Computed values

| formula | method | remark | negative base-10 logarithm of the acid dissociation constant at 25 °C | standard reaction Gibbs energy at 25 °C [kJ mol⁻¹] |
|---|---|---|---|---|
| H⁺ dissociation from aqueous [NbOCl(OH)3(H2O)]⁻ to form [NbOCl(OH)4]²⁻ | ωB97M-V/SMD//B3LYP-D4 with no outer waters and a literature proton hydration energy | this method missed its lab check; the method's mean absolute error on like measurements is 4.1 log units | 8.5 | 48.4 |